When a neutral tantalum-on-tungsten antisite defect (Ta_{W}) in TaWS4 (space group R3m) (24-atom simulation cell, with respect to the elemental phases) is calculated with rVV10, the formation energy is -0.8 eV.
When a (11-20)-oriented surface of Pt2NiAg (space group R-3m) (5.5 Å thick) is calculated with HISS, the electronic DOS in a window of about ±0.2 eV centered on the Fermi energy is 0.172 states/eV per atom, the degree of spin polarisation around E_F is -7.72 % and the maximum site-projected spin moment is 1.512 μB.